## solid Cd(tmeda)(C8H4F3O2S)2 (C8H4F3O2S has SMILES O=C(C=C([O-])C(F)(F)F)c1cccs1), molecular solid, P21/c, 4 f.u. per primitive cell
r²SCAN-D4//rev-vdW-DF2 results
remark: the same calculation in rev-vdW-DF2 missed its lab check on differences between like compounds
static sublimation energy (no vibrations): 177.1 kJ/mol
sublimation enthalpy at 298 K (estimated as the static energy minus 2RT): 172.2 kJ/mol
D4 dispersion part of the static sublimation energy: 107.3 kJ/mol

## h-boron nitride (space group P63/mmc), Mg_B defect, at the measured lattice, charge 0, spin 1/2, about C1 symmetry, nucleus: N with 2 B at 1.39 to 1.41 Å and 1 Mg at 1.93 Å, 2.72 Å from the atom with the most spin
HSE results
isotropic ¹⁴N hyperfine coupling a: 26.0 MHz
axial ¹⁴N hyperfine coupling b (A∥ = a + 2b): 9.77 MHz
quadrupole coupling eQVzz/h of ¹⁴N: -1.78 MHz
field-gradient asymmetry η: 0.55
net spin on the atom (in its Voronoi cell): 0.182 electrons
net s spin on the atom (in its PAW sphere): 0.011 electrons

## clean Mo(110) single-crystal surface, ordered monolayer of the alcohol C10H5F17O (R-OH → RO* + ½ H2, R = 1H,1H,2H,2H-perfluorodecyl), grafting density 2.86 molecules/nm², 1 per simulation cell
optB88-vdW on rev-vdW-DF2 geometries results
remark: not checked against measurements
reaction energy per molecule (from the uncoated surface and the gas, negative if favourable): -2.92 eV

## quartz (silica) (space group P3221), Cu_i–Hf_Si complex, charge 0, spin 1/2, about C1 symmetry, nucleus: O with 1 Si at 1.59 Å and 1 Hf at 1.93 Å, 4.04 Å from the atom with the most spin
PBEsol on HSE06 geometries results
remark: this charge is never the stable one
isotropic ¹⁷O hyperfine coupling a: -17.2 MHz
axial ¹⁷O hyperfine coupling b (A∥ = a + 2b): -0.90 MHz
quadrupole coupling eQVzz/h of ¹⁷O: -2.61 MHz
net spin on the atom (in its Voronoi cell): 0.009 electrons

## β-Si3N4(0001) with surface densities of 6.0 NH2/nm² and 6.0 NH/nm², etch step (*N)2GeF2 + HF(g) → (*N)GeF3···*NH (HF adding across the Ge-N back bond; once the site has reacted with 1 HF; Ge in place of the reacting Si atom; the site also has a dative bond to *NH2), 1.50 nm² surface cell
ωB97M-V//r²SCAN+rVV10 results
remark: r2SCAN+rVV10 missed its lab check on barriers
activation barrier (from the adsorbed state): 0.73 eV
transition-state energy (relative to the separated reactants): -0.01 eV
reverse barrier: 0.53 eV

## monoclinic hafnium oxide (space group P21/c), H_i–Ba_Hf complex, charge -1, atom: O with 2 Hf at 1.94 to 2.05 Å and 1 Ba at 2.38 Å, 2.4 Å from the defect
r²SCAN results
Bader charge of O (ground state): -1.28 e
change in the Bader charge of O (from the perfect crystal): 0.01 e

## uncovered (111) face of aluminum, W atom (in C4O4W; bonded to 4 C, and to 4 Al of the surface) of the adsorbed product of the step W(CO)5* → W(CO)4* + CO* (earlier: W(CO)6 dissociates at its bond to CO), adsorption density 0.91 nm⁻²
RPBE ΔSCF on r²SCAN+rVV10 geometries results
remark: its lab check passed, but had no case like this; its calibration, in a metal, may not carry over; the product may have lower forms; less sure for a transition metal in a compound
core-level W 4f7/2 binding energy (from the Fermi level, calibrated to one measured line): 31.14 eV

## rhombohedral LaAlO3 (space group R-3c), Sn on Al's site, net spin 1 μB at charge 0 and 0 μB at charge -1
DD-r²SCAN results
remark: one charge is never the lowest (negative U); from an extrapolated curve; such barriers missed their lab check, and real ones can be far lower
classical capture barrier from the configuration-coordinate curves (electron capture at charge 0): 0.05 eV
Marcus capture barrier (electron capture at charge 0): 0.05 eV

## IGZO (space group R3m), cleavage on the (0001) plane, cation-ordered R3m phase, cleaved between planes 1.96 Å apart, O-terminated on one side and Ga+O-terminated on the other
r²SCAN+rVV10 on r²SCAN geometries results
remark: not checked against measurements; a lower structure may be missing; may depend on the slab's thickness
relaxed work of separation (both faces together, in the 1×1 cell): 3.80 J/m²

## bare AlN(10-10), ordered monolayer of the amine C12H27N (R-NH2 → RNH2*, R = dodecyl)
r²SCAN+rVV10 on rev-vdW-DF2 geometries results
remark: not checked against measurements; a small difference, which magnifies errors; at one density or more, protons moved, so the layer isn't quite the equation's product
reaction energy per added molecule (on going from 2.59 to 3.24 per nm², negative if favourable): -3.4 eV
reaction energy per added molecule (on going from 3.24 to 4.32 per nm², negative if favourable): -3.2 eV

## silicon-rich hydrogenated amorphous silicon nitride (SiN:H) with 13% H (modelled as Si52N56H16), reaction Si-N + HBr → Si-Br + H-N of one molecule with one Si-N bond, at one 1.74 Å bond picked for a low transition state and for a low product, with the attacked Si bonded to 2 N and 2 Si, and the leaving N to 1 H and 2 Si at angles of 113° and 138° to the bond
PBE0-D3(BJ) on r²SCAN+rVV10 geometries results
remark: the glass is a bond-switching model
calculated gap of the cell at Γ (before the molecule comes): 4.08 eV
calculated gap of the cell at Γ (with the molecule beside it, before it reacts): 4.09 eV

## gas-phase oxidative addition Rh(EtCp) + HF → RhH(EtCp)F
transition-state theory with Eckart tunneling on ωB97M-V//ωB97X-D3(BJ) results
remark: this method missed its lab check on rates; needs a change of spin, so may be far slower; another path, which needs no crossing of spins, may set the rate; may be far slower at low pressure
log10 of the reaction probability per collision (100 °C, singlet path, high-pressure limit): -7.5
log10 of the reaction probability per collision (200 °C, singlet path, high-pressure limit): -7.0
log10 of the reaction probability per collision (300 °C, singlet path, high-pressure limit): -6.5
log10 of the reaction probability per collision (400 °C, singlet path, high-pressure limit): -6.2

## GaAs(110) with a single OH on each outermost Ga and a single H on each outermost As, recoil ejection of Ga(OH) from the surface, whole Ga(OH) group kicked along the outward surface normal, 3 Ga–As bonds to the surface, group's Ga atom 1.94 Å below the topmost atom, 1.35 nm² cell, 0 K
r²SCAN molecular dynamics results
remark: not checked against measurements
outward kinetic energy left to the Ga(OH) once it has escaped (estimated after a recoil of 7.869 eV): 2.19 eV

## CuAu-I ordered GaInAs2, Be_Ga defect, In and Ga in alternate (001) planes (the real alloy is mostly random), charge -1, atom: In with 4 As at 2.61 to 2.64 Å, 4.1 Å from the defect
r²SCAN ΔSCF results
remark: such values missed their lab check, which had only other elements; one k-point can split like atoms by about 0.3 eV
core-level In 3d binding-energy shift (relative to the perfect crystal): -0.24 eV
initial-state part of the In 3d shift (relative to the perfect crystal): -0.24 eV
final-state (screening) part of the In 3d shift (relative to the perfect crystal): 0.00 eV

## a shorted capacitor of monoclinic (P21/c) Hf0.5Zr0.5O2 (001) between O-ended IrO2(100) electrodes, 8 cation planes thick, ordered alloy, clamped to the polar phase's lattice, twofold axis a along the polar phase's long axis, rutile IrO2 strained to fit the film, abrupt single-domain model
spin-polarized r²SCAN+rVV10 on geometries relaxed without spin results
remark: not checked against measurements; the reference film became distorted at an interface
energy relative to the same capacitor with a polar film: 12 meV per formula unit

## a free-standing (001) film of 6 cation layers cut from monoclinic (P21/c) ZrO2, 2×1 cell, bare, doped with 1 Sn for Zr per 54 Å² cell, dopants in the outermost cation layer
one-shot HSE06 on r²SCAN+rVV10 orbitals and geometries results
remark: not checked against measurements; the k-mesh can miss a band edge
ionisation energy (face near the dopants): 9.06 eV
ionisation energy (far face): 8.79 eV
electron affinity (face near the dopants): 4.26 eV
electron affinity (far face): 3.99 eV
calculated band gap (counting any surface states): 4.8 eV